DFT results

crystal  symmetry  case  method  remark  result  lab value
GaMoO3  P63/mmc  temperature: 300, grain: 20, mass of: Ga, mass: 27.0  Boltzmann equation in r²SCAN+U, with Ga's mass set to 27  -  mean phonon Γ/ω at room temperature (r2SCAN+U BTE, atomic mass of one species altered) 0.68 %; off-diagonal fraction of the phonon thermal conductivity at room temperature in an r2SCAN+U BTE calculation with the mass of one atomic species changed 0.40 %; proportion of heat-carrying phonon scattering caused by 4-phonon interactions at room temperature (Peierls-Boltzmann equation, r2SCAN with a Hubbard U correction, one element assigned a different mass) 7.0 %; phonon MFP at 50% κL accumulation at room temperature from the r2SCAN+U BTE with the atomic mass of one element modified 141.2 nm  -
YGaSe3  R3m  -  r²SCAN+rVV10  -  computed minimum direct energy gap 0.62 eV  -
Hg6GeTe4S4  F-43m  -  r²SCAN+rVV10  -  modulus of elasticity in shear 13 GPa; E 35 GPa  -
BN  P63mc  -  r2SCAN  -  crystal density 1.83 g/cm³; E_hull (compound itself excluded from the hull) 231 meV atom⁻¹; cohesive energy per atom 6.64 eV/atom  BN (zincblende, F-43m): density = 3.49 g/cm³ (ceramic, sintered compact), cohesive energy = 6.8 eV per atom
Cs2PbMgTe4  Fddd  (011) surface  r²SCAN+rVV10  -  γ_surf 0.16 J/m^2  -
K2LiVO4  P21/c  -  r2SCAN  -  K0 36 GPa  -
Mg3CdTe4  P-4m2  -  r²SCAN+rVV10  -  crystal density 4.29 g/cm³; E_hull (compound itself excluded from the hull) 2 meV atom⁻¹; cohesive energy per atom 3.00 eV/atom  -
NaIn3S5  Pbam  -  r2SCAN  without LO-TO splitting  top zone-centre optical mode 327 cm⁻¹  -